First-principles data

We ran r²SCAN on orthorhombic RbCr₃F₁₀ (Pmma, No. 51) and found that its magnetization M is 0.0 μB/atom.
We ran PBEsol on hexagonal HfSiC₂ (P6₃mc, No. 186) and found that its lowest Γ-point phonon frequency excluding acoustic modes (imaginary reported as negative) is 45.57 cm⁻¹.